Calculated properties

Crystal  Symmetry  Method  Result  lab value
IrNi2Ag  R-3m, no. 166  PET-OMat-S (machine-learned potential)  single-crystal elastic constant C44 60.01 GPa; polycrystalline Poisson's ratio ν (Hill average) 0.307; polycrystalline P-wave velocity 4.717 km/s; speed of sound (shear waves, polycrystal) 2.487 km/s; Debye temperature from elastic wave velocities 347.3 K  -
CsCdP  P-6m2, no. 187  PET-OMat-S (machine-learned potential)  single-crystal elastic constant C44 10.22 GPa; polycrystalline Poisson's ratio ν (Hill average) 0.221; polycrystalline P-wave velocity 3.249 km/s; speed of sound (shear waves, polycrystal) 1.944 km/s; Debye temperature from elastic wave velocities 198.3 K  -
Ga5In3P8  P3m1, no. 156  MACE-MPA-0 (machine-learned potential)  single-crystal elastic constant C44 30.66 GPa; polycrystalline Poisson's ratio ν (Hill average) 0.291; empirically estimated Vickers hardness 5.240 GPa; polycrystalline P-wave velocity 5.282 km/s; speed of sound (shear waves, polycrystal) 2.867 km/s; Debye temperature from elastic wave velocities 334.3 K  -
Ba4Ge3O10  I4/mmm, no. 139  MACE-MPA-0 (machine-learned potential)  single-crystal elastic constant C44 67.85 GPa; polycrystalline Poisson's ratio ν (Hill average) 0.256; polycrystalline P-wave velocity 5.572 km/s; speed of sound (shear waves, polycrystal) 3.192 km/s; Debye temperature from elastic wave velocities 440.8 K  -
ZrNiCuAl  F-43m, no. 216  hybrid DFT (HSE06)  single-crystal elastic constant C44 64.09 GPa; polycrystalline Poisson's ratio ν (Hill average) 0.335; polycrystalline P-wave velocity 5.668 km/s; speed of sound (shear waves, polycrystal) 2.822 km/s; Debye temperature from elastic wave velocities 386.4 K  -
K4SeTe  P4/mmm, no. 123  PET-MAD-S 1.6 (machine-learned potential)  single-crystal elastic constant C44 6.92 GPa; polycrystalline Poisson's ratio ν (Hill average) 0.288; polycrystalline P-wave velocity 3.252 km/s; speed of sound (shear waves, polycrystal) 1.774 km/s; Debye temperature from elastic wave velocities 170.6 K  -
stannite ZnAg2SnTe4  -  DFT-PBEsol  single-crystal elastic constant C44 21.23 GPa; polycrystalline Poisson's ratio ν (Hill average) 0.357; polycrystalline P-wave velocity 3.310 km/s; speed of sound (shear waves, polycrystal) 1.561 km/s; Debye temperature from elastic wave velocities 166.1 K  -
Cs3AuCl2  I4/mmm, no. 139  MACE-MPA-0 (machine-learned potential)  single-crystal elastic constant C44 2.93 GPa; polycrystalline Poisson's ratio ν (Hill average) 0.316; polycrystalline P-wave velocity 2.059 km/s; speed of sound (shear waves, polycrystal) 1.067 km/s; Debye temperature from elastic wave velocities 99.84 K  -
CaLuTeSe  R3m, no. 160  PET-OMat-S (machine-learned potential)  single-crystal elastic constant C44 44.04 GPa; polycrystalline Poisson's ratio ν (Hill average) 0.262; polycrystalline P-wave velocity 3.792 km/s; speed of sound (shear waves, polycrystal) 2.153 km/s; Debye temperature from elastic wave velocities 238.1 K  -
Ti4CN2  I4/mmm  PET-OMat-S (machine-learned potential)  single-crystal elastic constant C44 129.6 GPa; polycrystalline Poisson's ratio ν (Hill average) 0.246; polycrystalline P-wave velocity 8.899 km/s; speed of sound (shear waves, polycrystal) 5.162 km/s; Debye temperature from elastic wave velocities 764.1 K  -
anatase TiO2  I41/amd  DFT (r2SCAN)  single-crystal elastic constant C44 50.26 GPa; polycrystalline Poisson's ratio ν (Hill average) 0.356; polycrystalline P-wave velocity 8.525 km/s; speed of sound (shear waves, polycrystal) 4.032 km/s; Debye temperature from elastic wave velocities 599.1 K  TiO2 (phase not stated): longitudinal speed of sound 9.15 km/s (298 K); TiO2 (rutile, P42/mnm): transverse speed of sound 5.076 km/s (single crystal, 298 K, Hill average from single-crystal constants, Brillouin scattering), Debye temperature 760 K; TiO2 (tetragonal): Poisson's ratio 0.268 (polycrystal, 293 K)
TiCoAg  I4mm  PET-OMat-S (machine-learned potential)  single-crystal elastic constant C44 61.99 GPa; polycrystalline Poisson's ratio ν (Hill average) 0.354  -